formula, case, method, remark, result
non-crystalline In-Zn oxide of metal composition In:Zn = 5:1, "O atom (bonded to 3 In; 2.98 Å from the defect) at interstitial H (charge +1; as a hydroxyl; nearest metals In at 2.5 Å, In at 2.7 Å, In at 2.8 Å, In at 2.8 Å and In at 2.9 Å)", r²SCAN, "not checked against measurements; a learned potential made the glass; without the cell's charged background, about 0.2 eV higher per unit of positive charge; with the core hole its sign may differ", O 1s BE shift (initial state only) vs. mean O BE of the defect-free film -0.41 eV; change in the atom's initial-state O 1s binding energy on introducing the defect -0.17 eV
clean (0001) facet of Ru, "reaction HfI4 → HfI4* (between the inhibitors) at a full inhibitor layer of 3-hexyne (bound by hexyne → C6H9* + ½ H2; 3.2 per nm²), less one molecule per cell,, 1.57 nm² cell", r²SCAN+rVV10, "not checked against measurements; the inhibitors move aside, over an unknown barrier; the top may be a constrained point on the way into the layer", ETS relative to the separated reactants -0.23 eV; activation barrier relative to the adsorbed state 0.33 eV